Computed values

compound	space group	theory	remark	result
Ba2ZrPbO6	I4/m	r2SCAN+rVV10	doubtful: the cell is unstable against strain in DFT	G_Hill 62.26 GPa; Young's modulus (Voigt–Reuss–Hill average) 163.6 GPa; isotropic Poisson ratio (VRH) 0.314; speed of sound (longitudinal, polycrystalline) 5.581 km/s; polycrystalline transverse sound velocity 2.906 km/s; Debye temperature from elastic constants 392.0 K
In2Ga2AsSbP2	Pm	DFT (r2SCAN)	-	effective mass of electrons 0.06 m_0
BaY4Ca	P4/mmm	DFT (r2SCAN)	-	volume 38 Å^3/atom
tetragonal LuScV2O8 (lutetium scandium vanadium oxide)	I-4	PET-OMat-S (machine-learned potential)	-	bulk elastic modulus 152 GPa